Simulation summary

Crystal	Functional	Remark	Schottky barrier height for electrons [eV]	Schottky barrier height for holes [eV]
Pnma ZrPtGe(001) on Pmn21 Ag3AsS4(010)	r2SCAN+rVV10 with HSE06 band edges	this method failed a lab check: a barrier's change between two metals on one substrate	0.361	1.23
Im-3m Nb(110)/R-3m B₆As(10-11) contact, fit 3	r2SCAN+rVV10 with HSE06 band edges	this method failed a lab check: a barrier's change between two metals on one substrate	1.48	1.91